Calculated properties

r2SCAN predicts that V2CuS4 (Imm2, no. 44) (at 10 GPa) has a computed bandgap of 0.00 eV. In experiments on V2CuS4 (spinel, Fd-3m) at ambient pressure, the band gap is 0 eV (a metal, no gap).